With r2SCAN, we obtain for Na₂GdOsO₆ [C2/m] a net spin moment of 0.00 μB per atom.
Calculations on Co₈Au [I4/mmm] with r2SCAN yield a net spin moment of 1.65 μB per atom.
Calculations on LaScMg4 [Cm] with r2SCAN yield a net spin moment of 0.05 μB per atom.
With r2SCAN, we obtain for K₃Yb(BO₃)₂ [Pnnm] a net spin moment of 0.08 μB per atom.
Calculations on Hf3NbZn8 [P3m1] with r2SCAN yield a net spin moment of 0.29 μB per atom.
With r2SCAN, we obtain for CuMnCr₄Se₈ [F4̄3m] a net spin moment of 1.14 μB per atom.
Calculations on Ba₂Mg₂Bi₂Sb [C2/m] with r2SCAN+rVV10 yield a net spin moment of 0.00 μB per atom.
Calculations on K3ScNp2Te6 [C2/m] with r2SCAN+rVV10 yield a net spin moment of 0.00 μB per atom.
With r2SCAN+rVV10, we obtain for CsKPuCl₆ [P3̄1c] a net spin moment of 0.44 μB per atom.
Calculations on MnZn3 [P63/mmc] with r2SCAN yield a net spin moment of 0.91 μB per atom.
Calculations on NaAg₂AcF₈ [I422] with r2SCAN yield a net spin moment of 0.00 μB per atom.
Calculations on RuPd₂Pt₉ [P4/mmm] with r2SCAN yield a net spin moment of 0.00 μB per atom.
With r2SCAN, we obtain for CeY₂Cu₂Al₇ [R3̄m] a net spin moment of 0.00 μB per atom.
With r2SCAN, we obtain for Ti₅MnRh₄ [P4/mmm] a net spin moment of 0.00 μB per atom.
Calculations on Cu2UO2(PO4)2 [C2/m] with r2SCAN+U yield a net spin moment of 0.00 μB per atom.
With r2SCAN, we obtain for MgVNi₂ [P4/mmm] a net spin moment of 0.00 μB per atom.
With r2SCAN, we obtain for Nb₂Co₁₂As₇ [P6̄] a net spin moment of 0.51 μB per atom.
Calculations on NaLi₂PuBi₂ [P3̄m1] with r2SCAN+rVV10 yield a net spin moment of 0.00 μB per atom.
Calculations on RbSr₂CoO₄ [Cmcm] with r2SCAN+U yield a net spin moment of 0.00 μB per atom.
With r2SCAN+U+rVV10, we obtain for KTl₂CuCl₅ [I4cm] a net spin moment of 0.00 μB per atom.
Calculations on KFeTiSe₃ [P2₁/m] with r2SCAN yield a net spin moment of 0.50 μB per atom.
Calculations on BaPdGaAl [R3m] with r2SCAN yield a net spin moment of 0.16 μB per atom.
Calculations on Y₉Mg₄Ru [P6₃/mmc] with r2SCAN yield a net spin moment of 0.09 μB per atom.
With r2SCAN+U+rVV10, we obtain for MnSn₂F₆ [C2/c] a net spin moment of 0.56 μB per atom.
Calculations on RbCaFe₄As₄ [P4/mmm] with r2SCAN yield a net spin moment of 0.00 μB per atom.
With r2SCAN+U, we obtain for Mn3O(PO4)3 [P21/m] a net spin moment of 0.53 μB per atom.
Calculations on Ba₆AgN [R3̄] with r2SCAN yield a net spin moment of 0.02 μB per atom.
With r2SCAN+rVV10, we obtain for CsKReS₄ [P2₁/m] a net spin moment of 0.14 μB per atom.
With r2SCAN, we obtain for MnTi4S8 [C2/m] a net spin moment of 0.07 μB per atom.
With r2SCAN, we obtain for K₃CuMg₂F₉ [C2/m] a net spin moment of 0.00 μB per atom.
With r2SCAN, we obtain for Ba₃SrCa₅ [P6₃/mcm] a net spin moment of 0.02 μB per atom.
With r2SCAN, we obtain for SrUO2N [I4/mcm] a net spin moment of 0.00 μB per atom.